compound	space group	system	functional	remark	⁹¹Zr principal hyperfine coupling constant of smallest magnitude [MHz]	intermediate-magnitude principal value of the ⁹¹Zr hyperfine tensor [MHz]	largest-magnitude principal value of the ⁹¹Zr hyperfine tensor [MHz]
monoclinic ZrO₂	#14	C_{O}-V_{O} complex, charge -1, spin 1/2, on the O site with 4 Zr at a mean 2.21 Å and the O site with 3 Zr at a mean 2.09 Å, about C1 symmetry, nucleus: Zr with 5 O at 2.07 to 2.32 Å and 1 C at 2.10 Å, 3.47 Å from the atom with the most spin	hybrid DFT (HSE06)	hardly checked against measurements for such a metal; much of the isotropic part may be the PAW potential's error; the isotropic part is numerically unsure by about 3 MHz; the orbital term is left out, and may be large; the isotropic part lacks core polarization	2.08	8.69	-16.2